{"compound": "adsorbed Al monomer on compressively strained Pt(111) (3%, biaxial)", "method": "r2SCAN+rVV10", "distance to the nearest Pt atom (at the easiest hop's saddle) [Å]": 2.35, "height above the clean surface's outermost atom (at the easiest hop's saddle) [Å]": 1.88, "Bader charge (at the easiest hop's saddle) [e]": 1.44, "magnitude of its Hirshfeld spin moment (at the easiest hop's saddle) [μB]": 0.18}